DFT results

C40 NbSi2 (P6222), (21-30) surface; DFT-r2SCAN; surface energy per unit area 2.25 J/m^2
Y3HgSe2 (Immm); DFT-r2SCAN; calculated density 6.81 g cm⁻³; formation energy ΔEcp relative to the most competing phases 13 meV atom⁻¹; atomization energy per atom 4.53 eV atom⁻¹; D(EF) 0.36 per eV per atom